Computed values

Lu2IBr5 (C2) by DFT-r2SCAN -> magnetic moment 0.00 μB per atom
thallium mercury sulfide (Tl2Hg3S4) (P-43m) by DFT-r2SCAN -> magnetic moment 0.00 μB per atom
BaCO3 (R3m) by DFT-HSE06 -> magnetic moment 0.00 μB per atom
lanthanum thorium telluride (LaTh3Te4) (P4/mmm) by r2SCAN+rVV10 (remark: the magnetic order is undecided) -> magnetic moment 0.00 μB per atom
Mg5SiAs2 (R-3m) by DFT-r2SCAN -> magnetic moment 0.00 μB per atom
NaBiFeTaO6 (R3) by r2SCAN+U -> magnetic moment 0.00 μB per atom
Gd3PSe3 (Pm-3m) by DFT-r2SCAN -> magnetic moment 0.00 μB per atom
In7Se2S6 (Fm-3m) by DFT-r2SCAN -> magnetic moment 0.00 μB per atom
Be2Ge5N8 (Pmn21) by DFT-r2SCAN -> magnetic moment 0.00 μB per atom
CsNa3Ga4Sb16 (P21/m) by r2SCAN+rVV10 -> magnetic moment 0.00 μB per atom
Pb3CrO6 (P21) by DFT-HSE06 -> magnetic moment 0.00 μB per atom
AlGe2Si2As (Imm2) by DFT-r2SCAN -> magnetic moment 0.00 μB per atom